First-principles data

Ag$_3$GaIn$_8$ in C2, (001) face by r2SCAN → work function Φ 4.18 eV
B$_2$C$_3$Y in Cmmm, (021) face by r2SCAN → work function Φ 3.77 eV
RuW in P4/mmm, (101) face by r2SCAN → work function Φ 4.87 eV
Heusler Co$_2$MnSi, (331) face by r2SCAN → work function Φ 4.34 eV
ThCu2Si2 in I4/mmm, (116) surface by r2SCAN → work function Φ 3.90 eV
Pt2AlSi3 in P-4m2, (112) surface by r2SCAN → work function Φ 5.01 eV
ErHg$_2$In in Fm-3m, (211) face by LDA → work function Φ 4.20 eV
AsHfSi in P4/nmm, (001) face by r2SCAN → work function Φ 5.12 eV
AsNiY in P6$_3$/mmc, (0001) face, no spin by PBEsol → work function Φ 2.34 eV
H$_2$S$_2$Sc$_3$ in R-3m, (10-14) face by r2SCAN → work function Φ 3.46 eV
TiMo2C2 in P-3m1, (10-12) surface by PBEsol → work function Φ 4.23 eV
lithium borocarbide (LiBC) in P6$_3$/mmc, (0001) face by r2SCAN → work function Φ 1.52 eV